Al3Zr (I4/mmm), Ti_Zr, ZrAl3 prototype, tI16 by RPBE (remark: not checked against measurements) -> formation energy relative to the most stable Ti site in the extreme Al-rich limit, where a native defect has zero formation energy 0.00 eV, formation energy relative to the most stable Ti site in the extreme Zr-rich limit, where a native defect has zero formation energy 0.67 eV, relative formation energy of Ti (most stable site = 0) at chemical potentials midway between the two limits 0.00 eV
alpha-Al2O3 (R-3c), C_Al–C_Al complex, charge -4, C1 symmetry, local vibrational mode: the highest of 5, shared by the defect's C and C by r2SCAN (remark: its lab check passed, but had no case like this) -> mode frequency (harmonic) 1847 cm⁻¹, harmonic frequency with both ¹²C atoms of the defect replaced by ¹³C 1778 cm⁻¹, ω_harm (¹⁶O→¹⁸O, one O at 1.31 Å from defect C) 1844 cm⁻¹
clean TiN(100), reaction [C4H9O3P]H* + Ru(EtCp)2 → [C4H9O3P]Ru(EtCp)* + EtCpH (Ru(EtCp)2 = bis(ethylcyclopentadienyl)ruthenium) at a full inhibitor layer of butylphosphonic acid (bound by BuPO3H2 → PC4H10O3* + ½ H2; 5.6 per nm²), A = 1.78 nm², P = 10 Pa by transition-state theory on optB88-vdW//r²SCAN+rVV10 (remark: not checked against measurements; from a constrained structure, not a true saddle; with estimated vibrations) -> log10 γ (γ = reaction probability per collision) at 250 °C -88.7
initially bare anatase TiO2(101), after adsorbing 2.6 HCl per nm², removal of one surface atom as H2O(g), 1.16 nm² cell by rev-vdW-DF2//r²SCAN+rVV10 (remark: not checked against measurements; an upper bound) -> E_removal (easiest site found, any ligands from the surface) 1.16 eV
fluorine-passivated β-Ga2O3(010) with 11.6 fluorine atoms per nm², ligand transfer F* + SiCl4 → Cl* + SiFCl3, which hands Cl to a top Ga atom (originally bonded to 3 F and 2 O; already with 2 Cl in place of as many F), surface unit cell of 1.37 nm² by r²SCAN+rVV10 (remark: this method missed its lab check on barriers; other bonds change too; the surface is metastable, as it has a lower form) -> reverse activation energy from the adsorbed products 2.31 eV
SiO2(101) (α-cristobalite, single SiOH: 4.9 nm⁻²), C atom (bonded to 3 H and 2 Al) of intact adsorbed Al2Me6, surface concentration Γ = 0.61 nm⁻² by r²SCAN+rVV10 (remark: partly dissociated, with a bond stretched by over 18%) -> shortest C–H bond length 1.09 angstrom, maximum bond distance r_max(C–H) 1.10 angstrom, shortest C–Al bond length 2.01 angstrom, maximum bond distance r_max(C–Al) 2.36 angstrom, vertical distance above the highest heavy atom of the adsorbate-free surface 2.1 angstrom
gas-phase dissociation SnMe(OH)2 → SnMe(OH) + OH by PBE0-D3(BJ)//ωB97X-D3(BJ) (remark: not checked against measurements) -> 0 K bond dissociation energy 2.40 eV
the gas-phase dissociation GaH3(PH3) → GaH3 + PH3 by B2GP-PLYP-D3(BJ)//ωB97X-D3(BJ) (remark: not checked against measurements) -> 0 K bond dissociation energy 0.52 eV
gaseous MoO2(NEtMe)⁻, anion of: (ethylmethylamido)dioxomolybdenum by ωB97M-V//ωB97X-D3(BJ) -> spin degeneracy of the electronic ground state 1
Ti(NMe2)4 adsorbed on Ge(100)-(2×1), with one Cl on each dimer atom, molecularly adsorbed at 0.78 per nm² by HSE06-D3//r²SCAN+rVV10 (remark: not checked against measurements; the gap nearly closes, so it's sensitive to the cell and method; at best metastable, as a reacted form is lower in r2SCAN+rVV10) -> binding energy to the surface (negative if bound) -0.63 eV
elementary step SiH2N(CH3)2* + * → N(CH3)2* + SiH2* on Mo(110) by RPBE//rev-vdW-DF2 (remark: not checked against measurements) -> energy change of the surface reaction, each species adsorbed on its own -0.27 eV
wurtzite Al0.75Sc0.25N with Ca on 8.33% of the cation sites and Hf on 8.33% of the cation sites, stress-free, one quasi-random Al28Sc12Hf4Ca4N48 cell by r²SCAN+rVV10 -> crystal volume per cation-sublattice site 24.14 Å³, axial ratio c/a 1.506, mean wurtzite internal parameter u 0.4001
isolated Cl⁰–Pd⁰ atom pair, lowest-energy electronic solution found, vs. two non-interacting atoms by scalar-relativistic r²SCAN (remark: not checked against measurements) -> V(r = 2 Å) -2.778 eV
one Cu atom on free-standing monolayer h-BN with a single B vacancy whose 3 rim atoms are replaced by O by rev-vdW-DF2 on r²SCAN+rVV10 geometries (remark: not checked against measurements) -> permeation barrier across the sheet, referenced to the landing site 2.43 eV
surface reaction Si3H8* → SiH3SiH2SiH2* + H* on the Si-terminated IrSi(011) surface (axes b < a < c) by harmonic transition-state theory on r²SCAN+rVV10//rev-vdW-DF2 (remark: the same calculation in rev-vdW-DF2 missed its lab check on barriers; an adsorbate has partly split; it probably has a faster way to split; no saddle was found on the path) -> log10(k_rev/s⁻¹) at 300 °C, per site at unit coverages -7.0
InGaZnO4 (P2/m), Sb_Ga, cations ordered, energetically most favourable configuration at each charge by r2SCAN (remark: not checked against measurements) -> relaxation volume of the defect with charge 0 12.3 Å³, slope of the defect formation energy versus biaxial strain in the (001) plane (tensile positive) for charge state 0 -87 meV/%, dE_f/dε (uniaxial stress ∥ [100], tensile ε > 0, q = 0) 31 meV/%